r²SCAN + spin-orbit coupling predicts that Cu$_2$ZnSiTeSe$_3$ (Cm) (remark: The undoped crystal's own electrons and holes change the coefficient by 10 μV/K or more up to 10¹⁸ per cm³ at 600 K and up to 10¹⁹ at 900 K, and the second set's often at heavier doping and lower temperature too. Those values, of which some even have their sign reversed, hang on the gap, and on giving electrons and holes the same relaxation time. r2SCAN usually makes a gap too narrow. HSE06 gives these bands a gap of 1.27 eV) has an intrinsic Seebeck coefficient along the direction of highest electrical conductivity at 600 K of -206 uV/K, an intrinsic Seebeck coefficient along the direction of highest electrical conductivity at 900 K of -169 uV/K, an intrinsic Seebeck coefficient along the second most conductive axis at 600 K of -388 uV/K, an intrinsic Seebeck coefficient along the second most conductive axis at 900 K of -273 uV/K, a S (undoped, third-best conducting axis, 600 K) of -542 uV/K and a S (undoped, third-best conducting axis, 900 K) of -356 uV/K.
HSE06 + spin-orbit coupling predicts that Ga$_2$Te$_2$Se (Cc) has an intrinsic thermopower at 900 K of -309 uV/K.
r²SCAN + spin-orbit coupling gives AgZn$_2$AlTe$_4$ (I$\bar{4}$2m) a Seebeck tensor component S$_{aa}$ at 900 K without doping of -487 uV/K and a Seebeck coefficient S$_c$ of the undoped material at 900 K of -448 uV/K.
HSE06 + spin-orbit coupling predicts that ordered InAs$_{0.5}$P$_{0.5}$ (P$\bar{4}$m2) has a Seebeck tensor component S$_{aa}$ at 600 K without doping of -514 uV/K, a Seebeck tensor component S$_{aa}$ at 900 K without doping of -324 uV/K, a Seebeck coefficient S$_c$ of the undoped material at 600 K of -519 uV/K and a Seebeck coefficient S$_c$ of the undoped material at 900 K of -329 uV/K.